transition-state theory on optB88-vdW//r2SCAN+rVV10 run on amorphous SiO2 with an OH density of 4.1 per nm², holding the product of O-H* + MoOCl4 → O-MoOCl3* + HCl, H2 adsorbed, surface cell area 1.45 nm² (remark: not checked against measurements; one patch of a glass that a learned potential made; the slab has a lower form) finished: decadic logarithm of the molecular desorption rate constant in s⁻¹ at 150 °C = 12.0, decadic logarithm of the molecular desorption rate constant in s⁻¹ at 250 °C = 11.9, decadic logarithm of the molecular desorption rate constant in s⁻¹ at 350 °C = 11.8, decadic logarithm of the molecular desorption rate constant in s⁻¹ at 450 °C = 11.7
transition-state theory on rev-vdW-DF2//r2SCAN+rVV10 run on clean Ru(0001), tetrakis(tert-butoxo)hafnium adsorbed on a full inhibitor layer of butylphosphonic acid (bound by BuPO3H2 → PC4H10O3* + ½ H2; 5.7 per nm²), surface cell area 1.57 nm² (remark: not checked against measurements; the reference layer relaxed to a lower form; with estimated vibrations) finished: decadic logarithm of the molecular desorption rate constant in s⁻¹ at 150 °C = 12.9